DFT results

crystal	system	functional	remark	result
gaseous As(SiH3)	name: (silyl)arsenic	ωB97X-D3(BJ)	-	zero-point energy 0.676 eV; lowest harmonic wavenumber 380 cm-1; highest harmonic wavenumber 2241 cm-1
gaseous SiCl2(PMe3)⁺	doublet, cation of: dichloro(trimethylphosphine)silicon	ωB97X-D3(BJ)	-	zero-point energy 3.260 eV
gaseous InCl(NH3)⁺	doublet, cation of: amminechloroindium	ωB97X-D3(BJ)	-	zero-point energy 1.073 eV; lowest harmonic wavenumber 34 cm-1; highest harmonic wavenumber 3566 cm-1
gaseous Ru(OH)2⁺	quartet, cation of: dihydroxoruthenium	ωB97X-D3(BJ)	a ground state's spin is unsure	zero-point energy 0.706 eV; lowest harmonic wavenumber 142 cm-1; highest harmonic wavenumber 3772 cm-1
gaseous SiCp	name: (cyclopentadienyl)silicon	ωB97X-D3(BJ)	-	zero-point energy 2.273 eV
gaseous LuCl2⁻	singlet, anion of: lutetium dichloride	ωB97X-D3(BJ)	-	zero-point energy 0.036 eV
gaseous ZrEtCl⁺	doublet, cation of: chloro(ethyl)zirconium	ωB97X-D3(BJ)	-	zero-point energy 1.745 eV
gaseous GeCl	name: chlorogermylidyne radical	ωB97X-D3(BJ)	-	zero-point energy 0.026 eV; harmonic wavenumber 417 cm-1
gaseous GaMeF⁻	singlet, anion of: fluoro(methyl)gallium	ωB97X-D3(BJ)	-	zero-point energy 0.955 eV; lowest harmonic wavenumber 73 cm-1; highest harmonic wavenumber 3077 cm-1
gaseous ZrF4(CO)	name: carbonyltetrafluorozirconium	ωB97X-D3(BJ)	-	zero-point energy 0.409 eV; lowest harmonic wavenumber 58 cm-1; highest harmonic wavenumber 2301 cm-1
gaseous Al(iPr)Cl2⁻	doublet, anion of: dichloro(isopropyl)aluminium	ωB97X-D3(BJ)	-	zero-point energy 2.601 eV
gaseous As(NH2)2⁻	singlet, anion of: diamidoarsenic	ωB97X-D3(BJ)	-	zero-point energy 1.391 eV; lowest harmonic wavenumber 228 cm-1; highest harmonic wavenumber 3593 cm-1
gaseous HCOF⁺	doublet, cation of: formyl fluoride	ωB97X-D3(BJ)	-	zero-point energy 0.537 eV
gaseous TaH3⁻	quartet, anion of: tantalum trihydride	ωB97X-D3(BJ)	-	zero-point energy 0.370 eV
gaseous Si(iPr)4	name: tetraisopropylsilane	ωB97X-D3(BJ)	-	zero-point energy 10.344 eV
gaseous MnI(CO)2⁻	quartet, anion of: dicarbonyliodomanganese	ωB97X-D3(BJ)	-	zero-point energy 0.409 eV; lowest harmonic wavenumber 57 cm-1; highest harmonic wavenumber 1994 cm-1
gaseous RuBr	name: ruthenium monobromide	ωB97X-D3(BJ)	-	zero-point energy 0.016 eV; harmonic wavenumber 264 cm-1
gaseous Mg(NH2)⁻	singlet, anion of: amidomagnesium	ωB97X-D3(BJ)	-	zero-point energy 0.604 eV
gaseous Mo(cod)⁺	quartet, cation of: (1,5-cyclooctadiene)molybdenum	ωB97X-D3(BJ)	a ground state's spin is unsure	zero-point energy 4.975 eV